Crystal, Space group, System, Theory, Remark, Result
Zr5Pb3Te, P63/mcm, "neutral Pb vacancy, 36-atom cell, from the pure elements", vdW-DF2, doubtful: it includes the strain energy of another functional's geometry, formation enthalpy 2.00 eV
CdZn5S5Se, Cm, "neutral Zn vacancy (site 2 of 5), 36-atom cell", r2SCAN meta-GGA, -, mean radial shift ⟨Δr⟩ of the defect's first neighbours (negative if inward) 0.003 Å; greatest distance moved by any host atom 0.107 Å
RuCa2Si2, C2/m, -, GGA-PBEsol, -, N(E) within ~0.4 eV of EF 0.532 states/eV per atom
BeHg2PbS4, P-42m, -, rMGGAC, -, median of the energy distribution of optical transitions 5.276 eV
CuCa2Ge2, C2/m, "substitutional Hf on the Ca site (11-fold site), substituted fraction x = 1/12", r2SCAN meta-GGA, -, lattice parameter a 10.47 Å; lattice constant b 4.316 Å; cell parameter along the c axis 10.45 Å; average distance from the impurity site to the 11 nearest atoms 2.991 Å; per-atom volume change ΔV/V0 -2.178 %
La3Ir8In, R3m, "Ge substituting for In, 1 in 4", r2SCAN meta-GGA, -, substitutional energy 0.23 eV
CoTiSi, P-62m, "substitutional In on the Ti site, substituted fraction x = 1/9", HSE06 hybrid DFT, "doubtful: the average over energy may be far from the value at the Fermi level itself, and can even change the other way", N(E) within ~0.4 eV of EF 0.349 states/eV per atom
Ag3Pd, P63/mmc, "substitutional Li on the Ag site, substituted fraction x = 1/18", AM05, doubtful: it includes the strain energy of another functional's geometry, substitutional energy -0.61 eV
AgPdZr, P4/nmm, "substitutional Mo on the Zr site, substituted fraction x = 1/8", r²SCAN+SOC, -, N(E) within ~0.4 eV of EF 0.467 states/eV per atom
Ni2TiZrGe2, R3m, -, MACE-MPA-0 (machine-learned potential), -, compression modulus 142 GPa
NiMgO3(100) surface, Pnma, 7.7 Å thick film, PBEsol+DMFT, -, largest long-lived d-shell local moment in the paramagnetic state 0.049 μB; maximum instantaneous local moment of a d shell 1.243 μB
GaPd3Ba3Si2Ge6, Fmm2, -, BEEF-vdW, doubtful: it includes the strain energy of another functional's geometry, heat of formation -0.52 eV per atom
AlB2-type yttrium diboride, -, "substitutional Sb on the Y site, substituted fraction x = 1/18", PBEsol+SOC, -, N(E) within ~0.4 eV of EF 0.307 states/eV per atom
ZrB2 (zirconium diboride), P-3m1, "substitutional Sc on the Zr site, substituted fraction x = 1/18", r²SCAN+D3(BJ)-ATM, -, substitutional energy 0.10 eV
Rh4VMg3, R-3m, -, r²SCAN+rVV10, -, N(E) within ~0.4 eV of EF 0.425 states/eV per atom
Pb8S5SeTe2, P2/m, "neutral Pb-site vacancy (next to 3 S, 2 Se and 1 Te), supercell size: 32 atoms, reference: pure elements", mBEEF, doubtful: it includes the strain energy of another functional's geometry, formation enthalpy 1.90 eV
Sr2Ti2O5, P4/mmm, "neutral Sr interstitial, 36-atom cell", HSE06 hybrid DFT, -, N(E) within ~0.4 eV of EF 0.261 states/eV per atom
YAgS2, P-421m, "(001) surface, 4.1 Å film", optB86b-vdW, -, E_vac − E_CBM 3.74 eV
Al2Ru3Ta, P4/mmm, -, GGA-PBEsol, without LO-TO splitting, ω_max(Γ) 377 cm-1
AlGa2InP4, I-4, "neutral Al-site vacancy, periodic cell with 40 atoms", HSE06 hybrid DFT, -, computed largest energy gap near the Fermi level 1.424 eV; computed E_gap (HOMO-LUMO) 0.507 eV; total spin magnetic moment of the cell 3 μB; largest local magnetic moment (spin contribution) 0.279 μB
InPt4, -, "(100) film, approximately 9 Å thick, {310} in cubic notation, with palladium replacing the outermost platinum", TM, -, vacuum work function 4.70 eV
PdSbF6, Fm-3m, "substitutional Pb on the Sb site, substituted fraction x = 1/4", r²SCAN+SOC, -, N(E) within ~0.4 eV of EF 0.263 states/eV per atom
NiPtF2(11-20) surface, R-3m, 8.4 Å thick film, HSE06 hybrid DFT, -, computed electronic band gap 0.00 eV
TlAcI, -, "neutral antisite Tl on the I sublattice in a sheet, supercell size: 24 atoms, reference: pure elements", BEEF-vdW, doubtful: it includes the strain energy of another functional's geometry, formation enthalpy 3.87 eV